## Mo$_3$Al (Pm-3n, No. 223), suspended 0.6 nm diameter [111]-oriented nanowire, Al$_4$Mo$_{12}$ per period, 16 atoms in total
DFT-r2SCAN results
remark: magnetic here, unlike the bulk, perhaps spuriously
mean bond-length relaxation (d$_{relaxed}$ − d$_{ideal}$)/d$_{ideal}$ from the ideal cut: -3.7 %
greatest width of the nanowire between atomic centres: 5.0 Å

## the reaction CH3NC* → CH3* + CN* on Mo/N-terminated β-Mo2N(001)
harmonic transition-state theory on r2SCAN+rVV10//rev-vdW-DF2 results
remark: the same calculation in rev-vdW-DF2 missed its lab check on barriers
log10(k$_f$/s⁻¹) at 200 °C: -0.1
log10(k$_f$/s⁻¹) at 300 °C: 2.2
log10(k$_f$/s⁻¹) at 400 °C: 3.9
log10(k$_{rev}$/s⁻¹) at 300 °C, per site at unit coverages: -2.6

## amorphous InGaO_x (In/Ga = 1/1), O atom (neighbours Ga at 1.84 Å (which has 4 O), In at 2.12 Å (5 O), In at 2.20 Å (5 O); 2.53 Å from the defect) at an O vacancy (charge +1; the missing O was bonded to 2 In and 1 Ga; nearest metals In at 1.9 Å, In at 2.0 Å, Ga at 2.3 Å, Ga at 3.6 Å and Ga at 3.6 Å)
DFT-r2SCAN results
remark: a learned potential made the glass; this form is never the stable one in HSE06
atomic s spin population ρ$_s$ in the PAW sphere: 0.006 electrons
p component of the local spin magnetization in the PAW sphere: 0.040 electrons

## bare Pnma-NiSi(010) (shortest cell edge along b), surface Ni atom (bonded to 4 Si; level with the surface's top heavy atom; one of 4 alike)
RPBE ΔSCF on r2SCAN+rVV10 geometries results
remark: its lab check passed, but had no case like this; the thin slab distorts; the surface is metastable, as it has a lower form; its calibration, in a metal, may not carry over
BE(Ni 2p3/2) relative to the Fermi edge with single-line experimental calibration: 852.87 eV

## ZrCp(NMe2)3 adsorbed on Si(111), with one H on each top Si atom, intact molecule, surface coverage 0.87 nm^-2
r2SCAN+rVV10 results
Bader net charge on the adsorbed molecule or its fragments: 0.00 e
ΔE$_{vac}$ on adsorption: -0.17 eV

## SiF$_2$(ads) on IrSi(011) (b < a < c setting) with outermost Si layer
rev-vdW-DF2 results
remark: this method missed its lab check
binding energy to the surface (negative if bound): -2.83 eV
formation energy relative to HF(g), SiH$_4$(g) and H$_2$(g): -3.92 eV

## amorphous SiO2 with 4.1 OH per nm², reaction O-[C5H15N2Si]* + MoO2Cl2 → O-MoOCl2(O[C5H15N2Si])* at a full inhibitor layer of tris(dimethylamino)(methyl)silane (bound by SiMe(NMe2)3 + H* → SiC5H15N2* + C2H7N; 1.4 per nm²), less one molecule per cell,, 1.45 nm² cell, gas at 10 Pa
transition-state theory on r2SCAN+rVV10 results
remark: not checked against measurements; one patch of a glass that a learned potential made; the product can fall back, so it assumes a further step that takes 1 s; the slab has a lower form; with estimated vibrations
log10 of the net rate per site in s⁻¹ at 250 °C, ignoring competing reactions: -13.3
log10 of the net rate per site in s⁻¹ at 400 °C, ignoring competing reactions: -12.4
log10 of the net rate per site in s⁻¹ at 550 °C, ignoring competing reactions: -12.7

## first transition state in the aqueous cleavage of the Zr-O bond of Zr(OH)3-OZr(OH)3 (a cluster model of ZrO2) by HF2⁻ with NH4⁺, 3 further explicit waters, etchant at 1 mol/L, its parts already together, a path on which the metal first binds the new group; at this point: Zr-F forms
B3LYP-D4/C-PCM results
length of the Zr–O bond to the leaving group: 1.953 Å
absolute value of the imaginary frequency: 109 cm-1
d(Zr–F) of the forming bond: 2.920 Å
∠(forming bond, bond to LG): 80 °